Calculated properties

Crystal & System & Functional & Remark & Nuclear quadrupole coupling constant C_Q of ¹⁷O [MHz] & Quadrupolar asymmetry \\
\hline
amorphous InGaZnO4 (cooled at 3 K/ps) & O atom (bonded to 2 Ga and 1 Zn; 3.94 Å from the defect) at an O vacancy holding two H (charge 0; as two H on metals; the missing O was bonded to 2 In and 1 Zn; nearest metals In at 2.0 Å, In at 2.1 Å, Zn at 2.2 Å, Ga at 2.9 Å and Zn at 3.3 Å) & r²SCAN & such values missed their lab check; a learned potential made the glass; the sign means little, as η is near 1 & -4.69 & 0.94 \\